compound	space group	system	functional	remark	result
KLiTe	P4/nmm	Co substituting for Li, under +1.5% of biaxial strain in the (001) plane, 12.5% Co	HSE06	-	calculated gap between filled and empty levels 1.170 eV; net spin moment of the cell 2 μB; largest spin moment on one atom 1.913 μB
Cd5Hg2ZnSe8	#1	-	LDA	-	calculated gap between filled and empty levels 0.051 eV
Cu2InGaSe4	I-4	Hg substituting for Ga, 1 in 4	PBE	-	calculated gap between filled and empty levels 0.000 eV
Sn3PbSe4	Pm-3m	-	PBEsol	-	calculated gap between filled and empty levels 0.000 eV
Hg4Te3Se	P-43m	-	PBEsol+D3(BJ)	-	calculated gap between filled and empty levels 0.000 eV
Ge2BiSb3Te8	P1	-	HSE06	-	calculated gap between filled and empty levels 0.000 eV
Ga8P3As3Sb2	#6	neutral Ga vacancy (VGa) (site 6 of 8), 32 atoms per supercell	PBEsol	-	calculated gap between filled and empty levels 0.000 eV
Hf2Zr2S3Se5	#156	-	PBE+D3(BJ)	-	calculated gap between filled and empty levels 0.125 eV
InGaAsSb	#160	neutral Ga-on-In antisite defect (GaIn), 28 atoms per supercell	PBE	-	calculated gap between filled and empty levels 0.000 eV
SnPbSe2	#123	-	PBEsol	-	calculated gap between filled and empty levels 0.000 eV
Ge2Sb2Te5 (GST)	#8	Bi-for-Sb substitution (BiSb) (site 1 of 2), site fraction 1/8	PBE	-	calculated gap between filled and empty levels 0.032 eV
YSc5N6	#12	neutral N vacancy (VN) (next to 5 Sc and 1 Y), 36 atoms per supercell	LDA	-	calculated gap between filled and empty levels 0.000 eV
In2Ga2SSe3	#156	Pb-for-In substitution (PbIn) (next to 1 Ga and 3 S), doped with 12.5% lead	HSE03	doubtful: the step to a band edge, which was taken from another method's bands, may not hold here	calculated gap between filled and empty levels 0.000 eV
ordered MoS1.5Te0.5	#156	neutral S vacancy (VS) (site 2 of 3), 24 atoms per supercell	LDA	-	calculated gap between filled and empty levels 0.000 eV
rock-salt SnTe	Fm-3m	Bi substituting for Sn, 1 in 16	AM05	-	calculated gap between filled and empty levels 0.000 eV
GeSi5C5Sn	#8	-	PBE+D3(BJ)	-	calculated gap between filled and empty levels 0.092 eV
B2NP	#156	Si-for-P substitution (SiP), site fraction 1/9	optB88-vdW	-	calculated gap between filled and empty levels 0.000 eV
PdSeS	#29	-	SCAN	-	calculated gap between filled and empty levels 0.000 eV
SnGe4Si	#44	neutral Ge vacancy (VGe) (site 2 of 4), 30 atoms per supercell	r2SCAN	-	calculated gap between filled and empty levels 0.000 eV
MgCdZn2O4	R3m	P substituting for O (next to 3 Cd and 1 Zn), 25% P	PBE+D3	-	calculated gap between filled and empty levels 0.000 eV
Sc4YAlN6	#5	C-for-N substitution (CN) (site 1 of 3), doped with 16.7% carbon	optB88-vdW	-	calculated gap between filled and empty levels 0.000 eV
In3P2Sb	P3m1	neutral P-on-Sb antisite, 24-atom cell	PBE	-	calculated gap between filled and empty levels 0.000 eV
Ge (germanium)	#164	with +1.5% equibiaxial strain applied parallel to (0001)	PBE	-	calculated gap between filled and empty levels 0.000 eV
ordered In0.5Ga0.5N	#156	neutral In-on-Ga antisite defect (InGa) (site 1 of 4), 48 atoms per supercell	PBEsol	-	calculated gap between filled and empty levels 0.106 eV